Computed values

We ran PBEsol on a (010) slab of FeB-type SiTi [Pnma] (film thickness 9.1 Å) (remark: doubtful: it includes the strain energy of another functional's geometry) and found that its surface energy σ is 2.16 J m⁻².
We ran MACE-MPA-0 (machine-learned potential) on a (11-20) slab of CNNb4S2 [P-3m1] (film thickness 8.3 Å) and found that its surface energy σ is 1.42 J m⁻².
When the (10-11) surface of ilmenite-type LiNbO3 [R-3] (17.3 Å film) is calculated with r2SCAN+D3(BJ), the surface energy σ is 1.08 J m⁻².
When a (001) slab of B1 InN (film thickness 13.9 Å) is calculated with r2SCAN (remark: doubtful: it includes the strain energy of another functional's geometry), the surface energy σ is 0.99 J m⁻².